DFT results

- the reaction Ru(PF3)* → Ru* + PF3* on Ru(0001): RPBE//rev-vdW-DF2 (remark: this method puts whole depositions too far uphill; a bond is so stretched that an adsorbate may be little more than its pieces; a ligand is bound by another atom than usual) energy change of the surface reaction, each species adsorbed on its own -0.13 eV
- Si2W (I4/mmm), B trapped at a vacancy of Si, B adjacent to 5 Si and 5 W: r2SCAN energy quantum of the softest of the three localised boron vibrations with the host held fixed 37 meV, ħω_2 of B in the frozen host (ω1 ≤ ω2 ≤ ω3) 39 meV, vibrational quantum hν of B in a rigid host (stiffest of three modes) 39 meV